Within LAK on r2SCAN geometries, an O atom (bonded to 2 In and 2 Ga at 1.86 to 2.34 Å) in amorphous InGaZnO4 (defect-free, quenched sample 5) (remark: such values missed their lab check; a learned potential made the glass) is found to have an electric quadrupole coupling constant C_Q of the O-17 nucleus of 3.00 MHz.